NaBrF2 [P6_3/mmc, no. 194], -1.5% strain along [0001], no Poisson relaxation
functional: r²SCAN
static ε_r: 6.1

chalcopyrite zinc silicon nitride, P = 15 GPa
functional: r²SCAN
static ε_r: 8.4

MgZn2SeTe2 [Imm2], +2.25% shear strain between [100] and [010]
functional: r²SCAN
static ε_r: 9.2

scheelite LuNbO4 [I41/a], +1% biaxial strain in the (001) plane, other dimensions held
functional: r²SCAN
static ε_r: 19.8
observed: unstrained LuNbO4 (C2/c): static permittivity 17.4 (ceramic, microwave frequency (GHz))

Ba4As2HBr [R-3m, no. 166], biaxial ε_∥ = +1.5%, (0001) plane
functional: r2SCAN+D4
static ε_r: 15.2

ordered Sr0.75Ca1.25NF [Cm, no. 8]
functional: PBEsol
static ε_r: 21.9

In3AuO6 [P-1, no. 2]
functional: PBEsol
static ε_r: 14.2

wolframite-type scandium orthotantalate, ε_[010] = -2%, uniaxial
functional: PBEsol
static ε_r: 23.8

SrAl2O4 [Pnma], at 5 GPa
functional: PBEsol
static ε_r: 11.6

TlHF2 [R-3m, no. 166], ε_[0001] = -1%, uniaxial
functional: PBEsol
remark: doubtful: two programs disagree under PBEsol
static ε_r: 14.3

CaTiF6 (calcium fluorotitanate) [Fm-3m, no. 225], ε_[110] = +2%, uniaxial
functional: r2SCAN+D3(BJ)-ATM
static ε_r: 5.9

ordered K0.5Na0.5TlCl2 [P2/m, no. 10]
functional: r²SCAN
static ε_r: 13.3

CuGaC4PN3 [R3m, no. 160]
functional: LDA
static ε_r: 3.6

ScAlO3 (scandium orthoaluminate) [P2_1/m, no. 11], biaxial ε_∥ = -1.5%, (100) plane
functional: PBEsol
static ε_r: 10.0

Mg2SnGeN4 [Pmn21], -1.5% uniaxial strain along [100]
functional: PBEsol
static ε_r: 9.8

CdB2O4 (cadmium metaborate) [Cccm, no. 66], ε_[100] = +0.8%, uniaxial
functional: PBEsol
static ε_r: 11.2

La4Se3SCl4 [Pm, no. 6], biaxial ε_∥ = -1.2%, (001) plane
functional: PBEsol
remark: doubtful
static ε_r: 17.9

RbIrS2 [R3m, no. 160]
functional: PBEsol
static ε_r: 10.8

SrTiCl6 [R-3m, no. 166]
functional: PBEsol
static ε_r: 5.7

ThNBr [P4/nmm]
functional: r²SCAN
static ε_r: 20.1

Mg2C3 [Pnnm]
functional: LDA
static ε_r: 10.5

RbCsSc2S4 [P-6m2]
functional: PBEsol
static ε_r: 14.6

NbSbP2O10 [P4mm, no. 99]
functional: r²SCAN
static ε_r: 11.2

CsSbCl6 (caesium hexachloroantimonate) [R-3, no. 148], biaxial ε_∥ = +1.2%, (0001) plane
functional: r2SCAN+D3(BJ)-ATM
static ε_r: 5.5

ordered In0.5Al0.5GaO3 [Cm, no. 8]
functional: PBEsol
static ε_r: 11.2

Sr2MgSb2 [Cmc2_1, no. 36]
functional: PBEsol
remark: doubtful
static ε_r: 16.3

Na2YScSe3S [Pm]
functional: r²SCAN
static ε_r: 14.5

Li2ZrSe3 [C2/m, no. 12]
functional: PBEsol
remark: doubtful
static ε_r: 29.1

Zn2Ge2P3As [C2]
functional: r²SCAN
static ε_r: 12.8

chalcopyrite silver thioaluminate [I-42d, no. 122]
functional: AM05
static ε_r: 8.2

SiO2 (silicon(IV) oxide) [P2_1/c, no. 14], biaxial ε_∥ = -1.5%, (100) plane
functional: PBEsol
static ε_r: 4.1
observed: unstrained SiO2 (amorphous, fused quartz): static permittivity 3.9 (at 1 MHz)

CaGa2O4 (monocalcium gallate) [P2_1/m, no. 11], in the CaAl2O4 lattice
functional: PBEsol
static ε_r: 11.1
observed: unstrained CaGa2O4 (phase not stated): static permittivity 10.6 (ceramic, at microwave frequency, sintered at 1275 C)